Calculated properties

- amorphous HfO2 with 6.7 OH per nm², C atom (in C4H10Al; bonded to 2 H, C and Al; one of 2 alike) of the adsorbed product of the step O-H* + AlEt3 → O-AlEt2* + C2H6, coverage 0.84 per nm²: r2SCAN+rVV10 (remark: one small patch, and a learned potential made the glass; the product may have lower forms) d_C-H 1.10 Å, bond distance R(C–C) 1.54 Å, d_C-Al 1.96 Å, z − z(top heavy atom of the adsorbate-free surface) 2.0 Å
- pristine α-Al$_2$O$_3$(0001), C atom (bonded to 3 H and C) of intact adsorbed Pt(MeCp)Me3, at a coverage of 0.73/nm²: r2SCAN+rVV10 d_C-H 1.09 Å, bond distance R(C–C) 1.49 Å, z − z(top heavy atom of the adsorbate-free surface) 2.9 Å
- gaseous propane (C3H8), C atom (bonded to 3 H and C; one of 2 alike), isolated molecule: r2SCAN+rVV10 d_C-H 1.09 Å, bond distance R(C–C) 1.52 Å
- CoSi$_2$(111) (bare, Si-Co-Si termination), C atom (bonded to 2 H, O and C) of intact adsorbed EtOH, at a coverage of 0.91/nm²: r2SCAN+rVV10 d_C-H 1.09 Å, d_C-O 1.48 Å, bond distance R(C–C) 1.50 Å, z − z(top heavy atom of the adsorbate-free surface) 2.7 Å
- bare, unpassivated (110) RuAl, C atom (bonded to 3 H and Pt) of intact adsorbed Pt(MeCp)Me3, at a coverage of 1.00/nm²: r2SCAN+rVV10 (remark: partly dissociated, with a bond stretched by over 18%; at best metastable, as a reacted form is lower) d_C-H 1.09 Å, d_C-Pt 2.11 Å, z − z(top heavy atom of the adsorbate-free surface) 3.5 Å
- dried amorphous SiO2, with strained, exposed Si and 1.4 free OH per nm², C atom (bonded to 3 H and C; C-C 1.48 Å) of intact adsorbed acetone, coverage 0.69 per nm²: r2SCAN+rVV10 (remark: one small patch, and a learned potential made the glass; the surface is metastable, as it has a lower form; at best metastable, as a reacted form is lower) d_C-H 1.09 Å, z − z(top heavy atom of the adsorbate-free surface) 2.2 Å
- (110) surface of molybdenum with a 2×1 superstructure of oxygen in threefold hollows at half-monolayer coverage, C atom (in C4H10Ga; bonded to 3 H and C; one of 2 alike) of reacted GaEt3 (split into C4H10Ga (on O) and C2H5 (on Mo)), at a coverage of 0.89/nm²: r2SCAN+rVV10 (remark: other products may be lower) d_C-H 1.09 Å, bond distance R(C–C) 1.53 Å, z − z(top heavy atom of the adsorbate-free surface) 3.0 Å
- adsorbate-free Ru(0001), C atom (in C4H9S; bonded to 2 H, C and S) of reacted BuSH (split into C4H9S (on Ru) and H (on Ru)), at a coverage of 0.99/nm²: r2SCAN+rVV10 (remark: other products may be lower) d_C-H 1.09 Å, bond distance R(C–C) 1.52 Å, d_C-S 1.84 Å, z − z(top heavy atom of the adsorbate-free surface) 3.5 Å
- clean (100) surface of silicon with p(2×2) ordering of buckled dimers, C atom (bonded to 3 H and N; one of 2 alike) of intact adsorbed SiMe3(NMe2), at a coverage of 0.85/nm²: r2SCAN+rVV10 d_C-H 1.09 Å, d_C-N 1.50 Å, z − z(top heavy atom of the adsorbate-free surface) 2.3 Å
- NH$_2$/NH-terminated β-Si$_3$N$_4$(0001) with 6.0 NH$_2$ nm⁻² and 6.0 NH nm⁻², C atom (in C5H5Ru; bonded to H, 2 C and Ru; one of 5 alike) of the adsorbed product of the step N-H* + RuCp2 → N-Ru(C5H5)* + CpH, at a coverage of 0.67/nm²: r2SCAN+rVV10 (remark: the product may have lower forms) d_C-H 1.08 Å, shortest C-C bond distance 1.43 Å, longest C–C bond 1.44 Å, d_C-Ru 2.09 Å, z − z(top heavy atom of the adsorbate-free surface) 3.1 Å
- AlN(10-10) with one NH$_2$ adsorbed at each top-layer Al site and one H at each top-layer N site, C atom (in C9H24HfN3; bonded to 2 H, N and C; one of 3 alike) of the adsorbed product of the step N-H* + Hf(NEtMe)4 → N-Hf(NEtMe)3* + HNEtMe, at a coverage of 1.08/nm²: r2SCAN+rVV10 (remark: the product may have lower forms) d_C-H 1.10 Å, d_C-N 1.46 Å, bond distance R(C–C) 1.53 Å, z − z(top heavy atom of the adsorbate-free surface) 1.7 Å
- bare Ir(111), C atom (in CH3; bonded to 3 H, and to Ir of the surface) of reacted AlHMe2 (split into CH3Al (on Ir), H (on Ir) and CH3 (on Ir)), coverage 0.98 per nm²: r2SCAN+rVV10 (remark: other products may be lower) d_C-H 1.09 Å, C(adsorbate)-Ir(surface) bond distance 2.12 Å, z − z(top heavy atom of the adsorbate-free surface) 2.2 Å